First-principles data

## reaction RhO(OH)₂(g) → Rh(OH)₂(g) + O(g)
ωB97M-V//ωB97X-D3(BJ) results
remark: not checked against measurements; unsure, as CCSD(T) disagrees
bond dissociation energy at 0 K: 3.49 eV

## unimolecular gas-phase decomposition of ReO₂(NH₂) to ReO₂ + NH₂
ωB97M-V//ωB97X-D3(BJ) results
remark: not checked against measurements
bond dissociation energy at 0 K: 4.72 eV

## Mo(321) slab with a NH adsorbate layer, 1.11 nm² cell
r2SCAN+rVV10//rev-vdW-DF2 results
mean formation energy per adsorbate (0.9 per nm², against NH3(g) and H2(g)): -1.45 eV
mean formation energy per adsorbate (3.6 per nm², against NH3(g) and H2(g)): -1.43 eV
mean formation energy per adsorbate (5.4 per nm², against NH3(g) and H2(g)): -1.35 eV
mean formation energy per adsorbate (7.2 per nm², against NH3(g) and H2(g)): -1.28 eV
mean formation energy per adsorbate (9.0 per nm², against NH3(g) and H2(g)): -1.26 eV
mean formation energy per adsorbate (10.8 per nm², against NH3(g) and H2(g)): -1.16 eV

## In–N bond cleavage in In(OH)₂(H₂O)-NHIn(OH)₂(H₂O) (a cluster model of InN) by F⁻ in aqueous solution, 3 further explicit waters, etchant at 1 mol/L, a path on which the metal first binds the new group
LC-ωPBE-D3(BJ)/SMD//B3LYP-D4 results
remark: this method missed its lab check; the change with temperature is unreliable; the metal has fewer neighbors than in many solids, so may react far more easily than its film; the metal may hold too few waters; ωB97M-V's barriers on metals are below measured ones; forms with a further bridge, which can be much lower, were left out
log10 of the Eyring rate per bond in s⁻¹ (80 °C, 1 mol/L of etchant): 2.0